Computed values

Task: estimate the DFT-PBEsol result for Sc2AsSbO8 (Cmmm).
Answer: calculated energy gap 1.14 eV

Q: What does GFN1-xTB (tight binding) give for WMo2S2Se4 (Cm, monoclinic) (remark: doubtful: it relaxed to a cell whose proportions differ from the given one's by over 8%)?
A: The calculated energy gap is 1.24 eV.

Q: What does evGW0@r²SCAN give for WTeO6 (R-3, rhombohedral)?
A: The calculated energy gap is 3.79 eV.

Q: What does r²SCAN+SOC give for Fe3Sn2Ge (P6/mmm) (spins up-up-down)?
A: The calculated energy gap is 0.00 eV.